Calculated properties

Compound, System, Method, Remark, Electron-impact total ionization cross section (TICS) at 50 eV [Å²], Electron-impact total ionization cross section (TICS) at 70 eV [Å²], Electron-impact total ionization cross section (TICS) at 100 eV [Å²], Electron-impact total ionization cross section (TICS) at 200 eV [Å²], Electron-impact total ionization cross section (TICS) at 500 eV [Å²], Electron-impact total ionization cross section (TICS) at 1000 eV [Å²]
gaseous SbI2, name: antimony diiodide, binary-encounter-Bethe (BEB) theory on Hartree-Fock orbitals with an ωB97M-V threshold, not checked against measurements, 15.3, 14.8, 13.3, 9.50, 5.13, 3.00
gaseous SiPhCl2, name: dichloro(phenyl)silicon, binary-encounter-Bethe (BEB) theory on Hartree-Fock orbitals with an ωB97M-V threshold, not checked against measurements, 19.8, 20.8, 20.1, 15.7, 9.12, 5.50
gaseous Ni(allyl), name: (allyl)nickel, binary-encounter-Bethe (BEB) theory on Hartree-Fock orbitals with an ωB97M-V threshold, not checked against measurements; its ionization threshold is unsure; Hartree-Fock's electronic state may differ from DFT's, 9.79, 10.3, 10.0, 8.20, 5.08, 3.18
gaseous Ti(NH2)2(NMe2)2, name: diamidobis(dimethylamido)titanium, binary-encounter-Bethe (BEB) theory on Hartree-Fock orbitals with an ωB97M-V threshold, not checked against measurements; Hartree-Fock's electronic state may differ from DFT's, 22.7, 24.2, 23.8, 19.2, 11.4, 6.92